Calculated properties

freestanding ZrO2 membrane with (100) faces and 6 cation layers, derived from the antipolar orthorhombic Pbca polymorph, Miller indices referred to a 10.1 × 5.3 × 5.1 Å cell, 4 H2O adsorbed per 27 Å² surface cell on each side / r²SCAN+rVV10 (remark: not checked against measurements) / longitudinal surface stress along the 5.08 Å edge of the surface cell (negative if compressive) -2.43 N/m / in-plane surface stress normal to the 5.08 Å lattice vector (positive = tensile) -2.10 N/m / shear surface stress abs(f12) (axis 1 along the 5.08 Å lattice vector) 0.00 N/m